Calculated properties

clean Si(001)-2×1, band of the Si-B stretch of BH2 bonded to Si and Sn (one mode per cell) at the reacting site after the step BH3(g) → BH2* + H* (at the two atoms of one dimer (bare Si and bare Sn)), 2.4 nm² cell
functional: PBEsol
remark: the product may have lower forms
harmonic wavenumber: 521 cm-1

(0001)-oriented β-Si₃N₄ with 6.0 NH₂ and 6.0 NH surface species per nm², band of the scissor of NH2 bonded to Hf and Si (mixed with the scissor of NH2 bonded to Hf; scissor of NH2 bonded to Si; 2 modes per cell) at the reacting site before the step N-H* + N-Hf(NH2)3* → (N)2Hf(NH2)2* + NH3 (earlier: HfCl4 binds at N-H and loses Cl as HCl, then NH3 replaces the grafted group's Cl with NH2, releasing HCl (three times)), 1.5 nm² per periodic cell
functional: PBEsol
remark: such values missed their lab check in r2SCAN+rVV10
harmonic wavenumber (intensity-weighted mean): 1507 cm-1

hydroxylated (101) face of α-cristobalite SiO₂ with 4.9 OH nm⁻² present as single silanols, gain peak (mostly the O-H stretch of OH bonded to Si) in the infrared difference spectrum (after less before, reacting groups only, field normal to the surface, 20 cm-1 line width) of the step Y-O-H* + HfCl4 → Y-O-HfCl3* + HCl (earlier: YCp3 binds at O-H and loses Cp as CpH, then H2O replaces the grafted group's Cp with OH, releasing CpH (twice)), 1.6 nm² per periodic cell
functional: r2SCAN+rVV10
remark: such values missed their lab check in r2SCAN+rVV10; one OH had gained or lost an atom beforehand, which the equation doesn't show; noisy force constants; the product may have lower forms
harmonic wavenumber: 3851 cm-1

amorphous InGaZnO4 with 6.9 OH per nm², band of the Si-H stretch of SiH2 bonded to N and O (the higher in wavenumber of 2 such; one mode per cell) at the reacting site before the step O-H* + O-SiH2(NEt2)* → (O)2SiH2* + HNEt2 (earlier: SiH2(NEt2)2 binds at O-H and loses NEt2 as HNEt2), 1.2 nm² cell
functional: r2SCAN+rVV10
remark: such values missed their lab check in r2SCAN+rVV10; one small patch, and a learned potential made the glass
harmonic wavenumber: 2195 cm-1
anharmonic wavenumber (Morse estimate): 2117 cm-1
harmonic wavenumber with D in place of H: 1579 cm-1

(1̄11)-oriented monoclinic HfO₂ with a bare surface, band of the symmetric N-C stretch of CH3 bonded to N (one mode per cell) at the reacting site after the step SiMe3(NMe2) → SiMe3* + NMe2*, 1.3 nm² per periodic cell
functional: PBEsol
remark: such values missed their lab check in r2SCAN+rVV10; the product may have lower forms
harmonic wavenumber: 890 cm-1

bare Rh(111), band of the skeletal bend at CH bonded to two C and Rh (mixed with the antisymmetric Rh-C stretch of CH bonded to two C and Rh; Rh-C stretch of CH bonded to two C and Rh; the 3rd highest in wavenumber of 3 such; one mode per cell) at the reacting site after the step RuCp2 → Ru(C5H5)* + C5H5*, 1.0 nm² cell
functional: PBEsol
remark: such values missed their lab check in r2SCAN+rVV10; the product may have lower forms
harmonic wavenumber: 412 cm-1

bare Ru(0001) surface, band of the symmetric Ru-C stretch of CH bonded to two C and Ru (one mode per cell) at the reacting site after the step RuCp2 → C10H9Ru* + H* (RuCp2 dissociates at a C-H bond of a ring), 1.0 nm² per periodic cell
functional: PBEsol
remark: such values missed their lab check in r2SCAN+rVV10; the product may have lower forms
harmonic wavenumber: 350 cm-1